First-principles data

Crystal; Space group; Case; Theory; Remark; Result
wurtzite GaN; P63mc; Li on Ga's site next to interstitial Li, charge 0, spin 1/2, about Cs symmetry; DD-PBE0 on HSE06 geometries; -; "net spin magnetization summed over all Ga sites -0.02 electrons; net spin magnetization summed over all Li sites 0.03 electrons; net spin magnetization summed over all N sites 0.99 electrons"
wurtzite AlN; P6₃mc; Be-Li pair (Be(Al)–Li(Al)), charge-state-specific ground-state geometry; DD-r2SCAN; "the pair may not be bound; not checked against measurements"; "E(-1/-2) - E_VBM 2.13 eV; linear pressure coefficient of ε(-1/-2) − E_VBM 2 meV/GPa; pressure coefficient of E_C − ε(-1/-2) 42 meV/GPa"
a-InGaZnO₄ obtained at a quenching rate of 3 K ps⁻¹; -; "Zn atom (neighbours O at 1.94, 1.99, 2.00 and 2.02 Å; nearest metal Zn at 3.04 Å; 2.17 Å from the defect) at an O vacancy (charge +2; the missing O was bonded to 2 Ga and 2 Zn; nearest metals Ga at 2.1 Å, Zn at 2.2 Å, Zn at 2.3 Å, Ga at 2.4 Å and In at 3.4 Å)"; r²SCAN; "not checked against measurements; a learned potential made the glass; without the cell's charged background, about 0.2 eV higher per unit of positive charge; with the core hole its sign may differ"; "initial-state Zn 1s core-level binding energy shift relative to the Zn average in the defect-free film 0.29 eV; initial-state zinc 1s core-electron binding energy minus that of the same atom without the defect 0.70 eV"
Ru on Te's site in free-standing monolayer 2H-MoTe2; -; -; HSE06; -; "q at E_F = E_VBM + E_g/2 0.00 e; upper limit of the stable charge-state range 1 e; lowest thermodynamically stable charge state -1 e"
hydroxylated α-Al₂O₃(0001) surface with 15.3 bridging OH groups per nm²; -; "band of the bend of CH bonded to two C and Ru (the 4th highest in wavenumber of 5 such; 2 modes per cell) at the reacting site after the step O-H* + Ru(EtCp)2 → O-Ru(EtCp)* + EtCpH, cell area 1.4 nm²"; r2SCAN+rVV10; "not checked against measurements; the product may have lower forms"; infrared intensity I_⊥ (per cell, field perpendicular to the surface plane) 21 km/mol
BN; F4̄3m; primary knock-on nitrogen atom, PKA bonded to 4 B, 184-atom supercell, T = 0 K, recoil about 3° off [111] and 68° from the direction to a bonded neighbor, impact parameter 0.2 Å with the B atom 4.7 Å ahead, single trajectory at a PKA energy of 32.6 eV; r2SCAN molecular dynamics; -; "displacement of the primary knock-on atom from its lattice site at 2.66 fs 0.55 Å; displacement of the primary knock-on atom from its lattice site at 3.74 fs 0.76 Å; displacement of the primary knock-on atom from its lattice site at 5.44 fs 1.06 Å; displacement of the primary knock-on atom from its lattice site at 8.01 fs 1.42 Å; displacement of the primary knock-on atom from its lattice site at 12.44 fs 1.78 Å; displacement of the primary knock-on atom from its lattice site at 18.43 fs 2.07 Å"
gas-phase dissociation Co(CO)(NO)(thf)⁻ (in loosely held pieces) → Co(CO)(thf)⁻ (as loosely held pieces) + NO; -; thf: tetrahydrofuran; ωB97M-V//ωB97X-D3(BJ); "not checked against measurements; the double hybrid and the other functionals disagree; spin-contaminated"; E_diss at 0 K 2.82 eV
amorphous In-Ga-Zn oxide (In:Ga:Zn = 1:4:1); -; "O atom (bonded to 2 In and 2 Zn; 2.68 Å from the defect) at interstitial H (charge -1; as a hydroxyl; nearest metals Ga at 2.4 Å, In at 2.4 Å, Ga at 2.5 Å, Zn at 2.6 Å and Ga at 2.7 Å)"; HSE06 on r2SCAN geometries; "such values missed their lab check; a learned potential made the glass; metals trap two of the electrons, and in HSE06 such forms are almost never as stable as charge +1"; nuclear quadrupole coupling constant C_Q of ¹⁷O 2.14 MHz